{"formula": "TiVS4", "sg": "#10", "case": "same cell size and shape as HfVS4", "xc": "r²SCAN+D3(BJ)", "magnetic moment [Bohr magnetons per atom]": 0.17}
{"formula": "MnNiPdO6", "sg": "#149", "xc": "MS2", "magnetic moment [Bohr magnetons per atom]": 0.33}